intermetallic Co2CuAl in #225, fixed Rh2CuAl cell / r2SCAN-L / DOS near EF (about ±0.2 eV): 1.335 states/eV per atom / Fermi-surface average of vF: 2.416 10⁵ m/s / spin polarisation near the Fermi level: -64.45 % / maximum spin magnetic moment on a single atom: 1.224 μB
intermetallic Mg2Sc2Cu in #139, uniaxial strain ∥ [100]: -0.5% / DFT-r2SCAN (remark: without LO-TO splitting) / top zone-centre optical mode: 265 cm-1